DFT results

## perovskite KNiF3 (Pm-3m), (110) surface, ending in half a plane of F over KNiF, from the bulk band edges
HSE06 results
IP: 8.77 eV

## Ti₂Ga₀.₅Sn₀.₅C (P6₃/mmc, no. 194), random alloy
r²SCAN results
average Ti–Ga nearest-neighbor distance: 2.88 angstrom
average Ti–Sn nearest-neighbor distance: 2.91 angstrom
average NN distance d(Ga–Ga): 3.04 angstrom
average Ga–Sn nearest-neighbor distance: 3.11 angstrom
average NN distance d(Sn–Sn): 3.19 angstrom

## NdRu₂Ge₂ (I4/mmm, no. 139), (101) slab, Ge-terminated, with Ru beneath
r²SCAN results
outward relaxation of surface Ge atoms relative to the slab center: 0.01 angstrom

## rutile GeO₂ (P4₂/mnm, no. 136), complex formed by the H interstitial and an O vacancy (Hᵢ–V(O))
PBE0 results
association energy (positive = bound) for V(O)•• + Hᵢ• -> (V(O)-Hᵢ)•••: -0.49 eV

## Bi2TeO6 (P21/c), Bi vacancy, in equilibrium with the phases into which the crystal would decompose
r²SCAN with HSE06 band edges results
defect formation energy of the +2 charge state for E_F at the valence band edge: 0.91 eV
defect formation energy of the +1 charge state for E_F at the valence band edge: 1.52 eV
defect formation energy of the 0 charge state for E_F at the valence band edge: 2.92 eV
defect formation energy of the -2 charge state for E_F at the valence band edge: 6.30 eV
defect formation energy of the -3 charge state for E_F at the valence band edge: 8.35 eV

## Sr3Te2S (I4/mmm), F on S's site
DD-RSH-CAM results
remark: further charges may be stable
donor level (+1/0) above E_v: 2.63 eV
donor ionization energy (+1/0): 0.40 eV

## sulvanite-type Cu₃VTe₄, substitutional Si on the vanadium site (Si(V)), at the chemical potential limit most favorable to the defect
r²SCAN+rVV10 with HSE06 band edges results
formation energy ΔE_f with the Fermi level at the center of the bandgap: 0.87 eV

## Laves phase U₂Fe₃Ge, (101̄1) slab, terminated by a half-occupied layer of U, with 2 Fe beneath
r²SCAN results
electron work function: 3.77 eV

## B6As (R-3m), (01-12) surface, ending in 3 B over As, from the bulk band edges
r²SCAN results
IP: 6.23 eV

## Hf3B4 (Immm), (101) surface, ending in Hf over B and B
r²SCAN results
electron work function: 3.80 eV

## Hf₂Hg (I4/mmm, no. 139), (101) slab, Hf-terminated, with Hg beneath
r²SCAN results
outward relaxation of surface Hf atoms relative to the slab center: -0.28 angstrom

## SrBi₆O₄(PO₄)₄ (P1̄, no. 2), Bi on the Sr site (Bi(Sr)), at the chemical potential limit most favorable to the defect
r²SCAN with HSE06 band edges results
defect formation energy of the +1 charge state for E_F at the valence band edge: -3.58 eV
defect formation energy of the 0 charge state for E_F at the valence band edge: 0.21 eV
defect formation energy of the -1 charge state for E_F at the valence band edge: 4.46 eV